According to HSE06-D3(BJ)//r2SCAN+rVV10, the reaction O-H* + O-Al(OH)2* → (O)2Al(OH)* + H2O (condensation; following O-H* + AlMe3 → O-AlMe2* + CH4 and then O-AlMe2* + H2O → O-AlMe(OH)* + CH4 and then O-AlMe(OH)* + H2O → O-Al(OH)2* + CH4; the grafted Al is bonded to one O and one OH of the surface) on OH-functionalized amorphous SiO2 (4.1 groups/nm²) (1.45 nm² cell) (remark: one patch of a glass that a learned potential made) has a calculated energy gap of the unreacted thin slab including surface states of 6.89 eV, a vacuum-aligned highest occupied eigenvalue of the initial slab of -8.81 eV, a vacuum-referenced LUMO level of the slab prior to the reaction of -1.92 eV, a calculated band gap E_g of the thin slab with surface states at the transition-state geometry of 7.19 eV, a calculated band gap of the thin slab after the reaction step (surface states included, any gas-phase product removed) of 6.93 eV and an E_HOMO − E_vac of the slab after the reaction step with any gaseous product removed of -8.82 eV.

According to HSE06-D3(BJ)//r2SCAN+rVV10, the etch step (*Si)2SiF2 + Cl2(g) → (*Si)SiClF2 + *SiCl (Cl2 breaking the Si-Si back bond; once the site has reacted with 1 F2) on F-terminated Si(100)-(2×1) (one F per dimer atom) (1.18 nm² cell) (remark: its k-points omit Γ, so the gap may be too wide) has a calculated E_gap (thin slab, incl. surface states, before reaction) of 1.91 eV, a pre-reaction highest occupied energy level of the slab with respect to vacuum of -7.13 eV, an E_LUMO − E_vac of the slab before reaction of -5.22 eV and a calculated energy gap E_g of the thin slab with its surface states at the transition state of 1.52 eV.